DFT results

Crystal; Space group; Method; Result
tetragonal CuFeGa2Hf2Ir2; P-4m2; DFT-r2SCAN; "main component V_zz of the EFG tensor at Hf 3.44 ×10²¹ V/m²; η of the EFG at Hf 0.87; modulus of the hafnium nuclear quadrupole coupling e²Qq/h 281 MHz; highest ν_NQR(Hf) 55.3 MHz"
tetragonal In3IrSc12; P4/mmm; DFT-r2SCAN; "main component V_zz of the EFG tensor at Ir 24.9 ×10²¹ V/m²; η of the EFG at Ir 0.00; modulus of the iridium nuclear quadrupole coupling e²Qq/h 492 MHz; highest ν_NQR(Ir) 246 MHz"
orthorhombic LaPtY2; Cmcm; DFT-r2SCAN; "main component V_zz of the EFG tensor at Pt 33.9 ×10²¹ V/m²; η of the EFG at Pt 0.27"
FePt3; P63/mmc; DFT-r2SCAN; "main component V_zz of the EFG tensor at Pt 4.00 ×10²¹ V/m²; η of the EFG at Pt 0.56"
tetragonal Cl4Cs2I2Ir; I4/mmm; r2SCAN+rVV10; "main component V_zz of the EFG tensor at Ir 18.0 ×10²¹ V/m²; η of the EFG at Ir 0.00"
monoclinic Cl6HgPt; C2/c; r2SCAN+rVV10; "main component V_zz of the EFG tensor at Hg -14.2 ×10²¹ V/m²; η of the EFG at Hg 0.63; modulus of the mercury nuclear quadrupole coupling e²Qq/h 133 MHz; highest ν_NQR(Hg) 70.9 MHz"
orthorhombic Ca2CuIrN2; Pmmm; DFT-r2SCAN; "main component V_zz of the EFG tensor at Ir -64.1 ×10²¹ V/m²; η of the EFG at Ir 0.09; modulus of the iridium nuclear quadrupole coupling e²Qq/h 1264 MHz; highest ν_NQR(Ir) 633 MHz"
tetragonal IrRuSi2Sr; I-4m2; DFT-r2SCAN; main component V_zz of the EFG tensor at Ru 3.83 ×10²¹ V/m²
tetragonal Ag4AuBa2Ga3; P-4m2; DFT-r2SCAN; "main component V_zz of the EFG tensor at Au 16.0 ×10²¹ V/m²; η of the EFG at Au 0.00"
rhombohedral Ca2Ir3Sn; R-3m; DFT-r2SCAN; "main component V_zz of the EFG tensor at Ir -22.4 ×10²¹ V/m²; η of the EFG at Ir 0.18"
Fe2RhPt; P4/mmm; DFT-r2SCAN; "main component V_zz of the EFG tensor at Pt 5.77 ×10²¹ V/m²; η of the EFG at Pt 0.00"
orthorhombic Au2CuHf2ScZn3; Amm2; DFT-r2SCAN; "main component V_zz of the EFG tensor at Hf 11.0 ×10²¹ V/m²; η of the EFG at Hf 0.06"
triclinic C10H15AuClOP; P-1; r2SCAN+rVV10; "main component V_zz of the EFG tensor at Au -53.8 ×10²¹ V/m²; η of the EFG at Au 0.15; modulus of the gold nuclear quadrupole coupling e²Qq/h 711 MHz; highest ν_NQR(Au) 357 MHz"
Fe2NiIr; Pmmm; DFT-r2SCAN; "main component V_zz of the EFG tensor at Ir 17.4 ×10²¹ V/m²; η of the EFG at Ir 0.28; modulus of the iridium nuclear quadrupole coupling e²Qq/h 344 MHz; highest ν_NQR(Ir) 174 MHz"
orthorhombic BCu5Pt2; Pbam; DFT-r2SCAN; "main component V_zz of the EFG tensor at Pt -13.4 ×10²¹ V/m²; η of the EFG at Pt 0.52"
Ba2AuZn4Ge3; P-4m2; DFT-r2SCAN; "main component V_zz of the EFG tensor at Au 28.1 ×10²¹ V/m²; η of the EFG at Au 0.00"